Computed values

Task: estimate the Boltzmann equation in r²SCAN+U+rVV10 result for CrBr3 in P63/mcm (remark: without scattering by spins).
Answer: r2SCAN+U BTE phonon thermal conductivity κph in the direction of poorest heat conduction at room temperature 0.78 W/(m·K), lattice thermal conductivity anisotropy κ_max/κ_min at room temperature (r2SCAN+U, BTE) 20.46 and average lattice thermal conductivity at room temperature (dispersion-corrected r2SCAN+U) 5.81 W/(m·K)